DFT results

r2SCAN+rVV10 predicts that Mg2In2Se5 (P-3m1) has an average Mg vibrational frequency ω_av of 206 1/cm, an average In vibrational frequency ω_av of 127 1/cm and an average Se vibrational frequency ω_av of 137 1/cm.

r2SCAN+U predicts that MnIn2TiO6 (R3) has an average Mn vibrational frequency ω_av of 196 1/cm, an average In vibrational frequency ω_av of 169 1/cm, an average Ti vibrational frequency ω_av of 309 1/cm and an average O vibrational frequency ω_av of 421 1/cm.

r²SCAN predicts that LaMg2H7 (P41212) has an average La vibrational frequency ω_av of 123 1/cm, an average Mg vibrational frequency ω_av of 237 1/cm and an average H vibrational frequency ω_av of 953 1/cm.

r2SCAN+rVV10 predicts that MgHg2S3 (Imm2, No. 44) has an average Mg vibrational frequency ω_av of 258 1/cm, an average Hg vibrational frequency ω_av of 55 1/cm and an average S vibrational frequency ω_av of 241 1/cm.